Task: estimate the r2SCAN result for the midpoint of the slip by 1/2[1-11] on (110) in a random bcc Mo0.833Re0.167 alloy (without segregation) (remark: not checked against measurements).
Answer: generalized stacking fault energy 1371 mJ/m²

Q: What does scalar-relativistic r2SCAN give for an isolated neutral Br–Ta atom pair (energetically lowest electronic state obtained)?
A: The energy of the next electron configuration found above the lowest (0.35 Å apart) is 0.75 eV, the energy of the next electron configuration found above the lowest (0.4 Å apart) is 0.06 eV, the energy of the next electron configuration found above the lowest (0.45 Å apart) is 0.16 eV, the energy of the next electron configuration found above the lowest (0.5 Å apart) is 0.16 eV, the energy of the next electron configuration found above the lowest (1.1 Å apart) is 0.55 eV and the energy of the next electron configuration found above the lowest (1.2 Å apart) is 0.45 eV.

Q: What does rev-vdW-DF2 give for an antiparallel-stacked HfSe2 bilayer (interlayer sliding, AbC AcB → AbC BaC) (under -2% biaxial strain, stacking listed bottom to top, anions in uppercase) (remark: the same calculation in r2SCAN+rVV10 missed its lab check; rough, as the gap is nearly or fully closed; sensitive to the choice of valence shells)?
A: The width of a shear domain wall (Frenkel-Kontorova model) is 4.51 nm.

Task: estimate the HSE06 on r2SCAN geometries result for an O atom (bonded to 4 In; 2.75 Å from the defect) at an O vacancy holding one H (charge +1; as H on metal; the missing O was bonded to 1 In and 3 Zn; nearest metals Zn at 2.0 Å, Zn at 2.1 Å, Zn at 2.4 Å, In at 2.5 Å and In at 3.0 Å) in amorphous In-Ga-Zn oxide (In:Ga:Zn = 3:1:1) (remark: such values missed their lab check; a learned potential made the glass; the sign means little, as η is near 1).
Answer: quadrupole coupling C_Q of ¹⁷O 1.55 MHz

Q: What does harmonic transition-state theory on RPBE//rev-vdW-DF2 give for ethylcyclopentadienyl dissociation to cyclo[C(CHCH3)CHCHCHCH] + H (all species adsorbed on Rh(211))?
A: The log10 of the forward rate constant in s⁻¹ (200 °C) is 8.5, the log10 of the forward rate constant in s⁻¹ (300 °C) is 9.3, the log10 of the forward rate constant in s⁻¹ (400 °C) is 9.8 and the log10 of the backward rate constant in s⁻¹ (300 °C, per site at unit coverages) is 8.1.

Task: estimate the PBE0-D3(BJ)//ωB97X-D3(BJ) result for gaseous ZrH3 (name: zirconium trihydride) (remark: not checked against measurements).
Answer: vertical ionization energy 7.68 eV, adiabatic ionization energy 7.46 eV and vertical electron affinity 0.61 eV

Q: What does LAK on r2SCAN geometries give for a Zn atom (bonded to 5 O at 1.96 to 2.29 Å) in indium zinc oxide (amorphous, 1 In per 3 Zn) (pristine structure from quench run 2) (remark: such values missed their lab check; a learned potential made the glass)?
A: The quadrupole coupling C_Q of ⁶⁷Zn is -17.3 MHz.

Q: What does a collision-limit estimate on ωB97M-V//PBE0-D3(BJ) with Lindemann falloff give for the gas-phase reaction CH3CHCO → CH2CHCO + H (remark: not checked against measurements)?
A: The log10 of an upper bound on the rate constant in s⁻¹ (300 °C, in 100 Pa of N2) is -17.4.

Q: What does rev-vdW-DF2//r2SCAN+rVV10 give for the reaction N-H* + Mo(NtBu)2(NMe2)2 → N-Mo(NtBu)2(NMe2)* + HNMe2 (first ligand exchange) on β-phase Si3N4(0001) with surface group densities of 6.0 nm⁻² (NH2) and 6.0 nm⁻² (NH) (1.50 nm² simulation cell) (remark: r2SCAN+rVV10 missed its lab check on barriers)?
A: The activation barrier (from the adsorbed state) is 0.94 eV, the transition-state energy (relative to the separated reactants) is 0.29 eV and the reverse barrier (from the adsorbed products) is 0.55 eV.

Q: What does r2SCAN + T-matrix and Boltzmann transport give for the B_{As} defect in GaAs (defect charge -2, concentration 1e20 cm⁻³, carrier-phonon scattering not included) (remark: this method missed its lab check on dopants that give free carriers; the defect's scattering is probably a little low)?
A: The reduction of the lattice thermal conductivity at 300 K is 26 % and the added thermal resistivity at 300 K is 8.2 m K/kW.

Task: estimate the r2SCAN molecular dynamics result for the recoil ejection of O from the surface of bare α-Al2O3(0001) (kick 25° from the outward normal at a random open azimuth to the O atom, which has 3 O-Al bonds to the surface and lies 0.14 Å below the highest atom, 1.37 nm² cell at 0 K, one trajectory after a recoil of 14.09 eV).
Answer: magnetic moment within the O's atomic spheres (at 4.92 fs) 0.00 μB, magnetic moment within the O's atomic spheres (at 9.47 fs) 0.00 μB, magnetic moment within the O's atomic spheres (at 14.58 fs) 0.00 μB, magnetic moment within the O's atomic spheres (at 20.47 fs) 0.60 μB, magnetic moment within the O's atomic spheres (at 28.18 fs) 1.01 μB and magnetic moment within the O's atomic spheres (at 35.47 fs) 1.07 μB

Task: estimate the binary-encounter-Bethe (BEB) theory on Hartree-Fock orbitals with an ωB97M-V threshold result for gaseous Ir(Me-amd) (name: (N,N'-dimethylacetamidinato)iridium) (remark: not checked against measurements; Hartree-Fock's electronic state may differ from DFT's).
Answer: total electron-impact ionization cross section at 8 eV 0.806 Å², total electron-impact ionization cross section at 10 eV 2.15 Å², total electron-impact ionization cross section at 12 eV 3.71 Å², total electron-impact ionization cross section at 15 eV 6.10 Å², total electron-impact ionization cross section at 20 eV 10.5 Å² and total electron-impact ionization cross section at 30 eV 16.9 Å²